Within r2SCAN+U, UCrKO6 (space group P21/c, No. 14) is found to have a hole effective mass along the b axis of 23 m_e.
Within DFT-r2SCAN, AlYbAsO (space group Pmc21, No. 26) is found to have a hole effective mass along c of 6.0 m_e, a hole effective mass along the b axis of 10 m_e and a hole mass along the a-axis of 39 m_e.
Within DFT-r2SCAN, Li2Si2O5 (space group Ccc2, No. 37) is found to have a hole effective mass along the b axis of 4.3 m_e, a hole effective mass along c of 6.9 m_e and a hole mass along the a-axis of 15 m_e.
Within DFT-r2SCAN, TcRb2Cl2F4 (space group C2/m, No. 12) is found to have a hole effective mass along the b axis of 7.8 m_e.
Within r2SCAN+U, Ba2SnVO6 (space group I4/mmm) is found to have an effective hole mass parallel to the ab plane of 6.8 m_e and a hole effective mass along c of 7.4 m_e.
Within r2SCAN+rVV10, C5H4CdN2O5 (space group P21/c, No. 14) is found to have a hole effective mass at 3° from the a axis of 1.6 m_e, a hole effective mass along the b axis of 16 m_e and a hole effective mass at 3° from the normal to the ab plane of 39 m_e.
GaAgLiF5 (space group C2/c, No. 15) was studied in DFT-r2SCAN, where its m_h* at 17° from [101] equals 5.9 m_e and its hole effective mass along the b axis equals 28 m_e.
Within DFT-r2SCAN, NpCuPb2O8 (space group C2/m, No. 12) is found to have a hole effective mass along the b axis of 2.6 m_e, a m_h* at 9° from [101] of 2.7 m_e and a m_h* at 14° from [10−1] of 6.9 m_e.
Ba4As2Te (space group I41/amd, No. 141) was studied in r2SCAN+rVV10, where its effective hole mass parallel to the ab plane equals 1.2 m_e and its hole effective mass along c equals 2.3 m_e.
CoNa5H8 (space group Cmmm, No. 65) was studied in DFT-r2SCAN, where its hole effective mass along c equals 45 m_e.
C10H12ClNO (space group P-1, No. 2) was studied in r2SCAN+rVV10, where its hole mass along the a-axis equals 1.3 m_e, its m_h* at 8° from [01−1] equals 12 m_e and its m_h* at 13° from [011] equals 45 m_e.
Within r2SCAN+rVV10, MgI2·8H2O (space group Cmce) is found to have a hole mass along the a-axis of 1.6 m_e, a hole effective mass along the b axis of 4.9 m_e and a hole effective mass along c of 5.2 m_e.